Na$_{2}$CuF$_{4}$ [P2$_{1}$/c], (010) slab, 13.8-Å-thick slab by CHGNet 0.3.0 (machine-learned potential) => surface energy 0.38 J/m²